Calculated properties

| formula | space group | case | method | remark | isotropic ¹⁹⁵Pt hyperfine coupling a [MHz] |
|---|---|---|---|---|---|
| monoclinic ZrO2 | P21/c | Pt on Zr's site, charge +1, spin 1/2, about C1 symmetry, nucleus: Pt with 6 O at 1.93 to 2.10 Å, part of the defect, 1.93 Å from the atom with the most spin | DD-PBE0 on HSE06 geometries | transition-metal guests' couplings missed their lab check; much of the isotropic part may be the PAW potential's error; the orbital term is left out, and may be large | -551 |
| gallium nitride GaN | - | platinum substituting for gallium, charge -1, spin 1, about C3v symmetry, nucleus: Pt with 4 N at 2.09 to 2.18 Å, part of the defect and with the most spin | PBEsol on HSE06 geometries | transition-metal guests' couplings missed their lab check; much of the isotropic part may be the PAW potential's error; the orbital term is left out, and may be large | -395 |